DFT results

compound	space group	functional	result
palladium gallium oxide (Pd₆Ga₂O₉)	F222	r²SCAN with the gap of HSE06, with independent particles	film's extinction coefficient k at 193 nm 1.08; film's refractive index n at 193 nm 2.79
tantalum niobium oxide (Ta₆Nb₄O₇)	P4/mmm	r²SCAN, with independent particles	film's extinction coefficient k at 193 nm 1.97; film's refractive index n at 193 nm 1.59; thickness for an optical density of 3 at 193 nm 55 nm
Cu3Hf2Nb2O12	Pn-3	r²SCAN+U with the gap of HSE06, with independent particles	film's extinction coefficient k at 193 nm 1.54; film's refractive index n at 193 nm 2.19
niobium vanadium oxide (NbV₃O₈)	Immm	r²SCAN+U with the gap of HSE06, with independent particles	film's extinction coefficient k at 193 nm 1.38; film's refractive index n at 193 nm 2.20
BaGeN₂	Cmce	r²SCAN with the gap of HSE06, with independent particles	film's extinction coefficient k at 193 nm 1.34; film's refractive index n at 193 nm 2.54
palladium gold oxide (Pd₅Au₂O₈)	C2/m	r²SCAN with the gap of HSE06, with independent particles	film's extinction coefficient k at 193 nm 1.35; film's refractive index n at 193 nm 2.36
Ca2Al3C4	C2/m	r²SCAN with the gap of HSE06, with independent particles	film's extinction coefficient k at 193 nm 1.44; film's refractive index n at 193 nm 2.55
FePdP	Pnma	r²SCAN, with independent particles	film's extinction coefficient k at 193 nm 1.83; film's refractive index n at 193 nm 2.14
cesium gallium aluminum selenide (Cs₂GaAlSe₄)	C2	r²SCAN with the gap of HSE06, with independent particles	film's extinction coefficient k at 193 nm 1.60; film's refractive index n at 193 nm 2.56
praseodymium osmium silicide (PrOs₄Si₂)	Cmmm	r²SCAN, with independent particles	film's extinction coefficient k at 193 nm 2.28; film's refractive index n at 193 nm 1.82; thickness for an optical density of 3 at 193 nm 47 nm
Sr₁₆Al₈Ta₃Nb₅O₄₈	P4/mmm	r²SCAN with the gap of HSE06, with independent particles	film's extinction coefficient k at 193 nm 1.13; film's refractive index n at 193 nm 2.29
iron titanium oxide (Fe₅TiO₈)	R3̄m	r²SCAN, with independent particles	film's extinction coefficient k at 193 nm 1.14; film's refractive index n at 193 nm 1.97
MnIrAl4	Pmmm	r²SCAN, with independent particles	film's extinction coefficient k at 193 nm 2.81; film's refractive index n at 193 nm 1.81; thickness for an optical density of 3 at 193 nm 38 nm
Ca5CuO6	C2/m	r²SCAN+U with the gap of HSE06, with independent particles	film's extinction coefficient k at 193 nm 0.15; film's refractive index n at 193 nm 2.28
Bi₂GeS₄	R3̄m	r²SCAN with the gap of HSE06, with independent particles	film's extinction coefficient k at 193 nm 1.93; film's refractive index n at 193 nm 0.98
Zn₂Te₃I₄	P3̄m1	r²SCAN+D4 with the gap of HSE06, with independent particles	film's extinction coefficient k at 193 nm 1.42; film's refractive index n at 193 nm 2.14
sodium tungsten oxide (Na₄WO₅)	P1̄	r²SCAN+U with the gap of HSE06, with independent particles	film's extinction coefficient k at 193 nm 1.38; film's refractive index n at 193 nm 1.94
nickel tungsten nitride (NiWN₂)	P6₃/mmc	r²SCAN, with independent particles	film's extinction coefficient k at 193 nm 2.09; film's refractive index n at 193 nm 2.48; thickness for an optical density of 3 at 193 nm 49 nm
rock-salt lanthanum monoxide	-	r²SCAN, with independent particles	film's extinction coefficient k at 193 nm 0.45; film's refractive index n at 193 nm 2.38; thickness for an optical density of 3 at 193 nm 232 nm
scandium magnesium nitride (Sc₃MgN)	Pm3̄m	r²SCAN, with independent particles	film's extinction coefficient k at 193 nm 1.69; film's refractive index n at 193 nm 1.13
CoRuN2	I-42d	r²SCAN, with independent particles	film's extinction coefficient k at 193 nm 1.66; film's refractive index n at 193 nm 1.26
tantalum indium tin boride (Ta₄InSnB₄)	P6̄m2	r²SCAN, with independent particles	film's extinction coefficient k at 193 nm 2.35; film's refractive index n at 193 nm 1.86; thickness for an optical density of 3 at 193 nm 45 nm
ThPt15In2Sn2	P4/mmm	r²SCAN, with independent particles	film's extinction coefficient k at 193 nm 2.06; film's refractive index n at 193 nm 2.00; thickness for an optical density of 3 at 193 nm 51 nm
Al₄Ti₃SnTa₂Nb₂O₂₄	Pm	r²SCAN with the gap of HSE06, with independent particles	film's extinction coefficient k at 193 nm 1.15; film's refractive index n at 193 nm 2.23
Mg₂PN₃	Cmc2₁	r²SCAN with the gap of HSE06, with independent particles	film's extinction coefficient k at 193 nm 0.19; film's refractive index n at 193 nm 2.62
Nb5SiSb2	I4/mcm	r²SCAN+rVV10, with independent particles	film's extinction coefficient k at 193 nm 2.14; film's refractive index n at 193 nm 2.38; thickness for an optical density of 3 at 193 nm 48 nm
praseodymium ruthenium boride (PrRu₄B₄)	P4₂/n	r²SCAN, with independent particles	film's extinction coefficient k at 193 nm 1.97; film's refractive index n at 193 nm 1.83; thickness for an optical density of 3 at 193 nm 54 nm
tungsten iron boride (W₃FeB₃)	Cmcm	r²SCAN, with independent particles	film's extinction coefficient k at 193 nm 2.27; film's refractive index n at 193 nm 2.19; thickness for an optical density of 3 at 193 nm 46 nm
Mo₂GeAs	P6̄m2	r²SCAN, with independent particles	film's extinction coefficient k at 193 nm 3.00; film's refractive index n at 193 nm 2.45; thickness for an optical density of 3 at 193 nm 34 nm
zirconium titanate	P2/c	r²SCAN with the gap of HSE06, with independent particles	film's extinction coefficient k at 193 nm 1.13; film's refractive index n at 193 nm 2.78
barium iridium silicide (BaIr₄Si₄)	I4/m	r²SCAN, with independent particles	film's extinction coefficient k at 193 nm 1.77; film's refractive index n at 193 nm 2.00; thickness for an optical density of 3 at 193 nm 60 nm
HgWSe2	P-6m2	r²SCAN+rVV10 with the gap of HSE06, with independent particles	film's extinction coefficient k at 193 nm 2.07; film's refractive index n at 193 nm 1.69; thickness for an optical density of 3 at 193 nm 52 nm